Simulation summary

gaseous IrCp(C2H4)2, name: (cyclopentadienyl)bis(ethylene)iridium / binary-encounter-Bethe (BEB) theory on Hartree-Fock orbitals with an ωB97M-V threshold (remark: not checked against measurements; Hartree-Fock's electronic state may differ from DFT's) / total electron-impact ionization cross section at 8 eV: 0.109 Å² / total electron-impact ionization cross section at 10 eV: 0.728 Å² / total electron-impact ionization cross section at 12 eV: 2.20 Å² / total electron-impact ionization cross section at 15 eV: 5.06 Å² / total electron-impact ionization cross section at 20 eV: 10.7 Å² / total electron-impact ionization cross section at 30 eV: 19.1 Å²
the gas-phase reaction GaH2(iBu) → GaH3 + Me2C=CH2 / ωB97M-V//PBE0-D3(BJ) (remark: not checked against measurements) / reaction enthalpy at 298 K: 93.3 kJ/mol / Gibbs energy of reaction at 298 K and 1 bar: 50 kJ/mol / Gibbs energy of reaction at 500 K and 1 bar: 20 kJ/mol / Gibbs energy of reaction at 700 K and 1 bar: -9 kJ/mol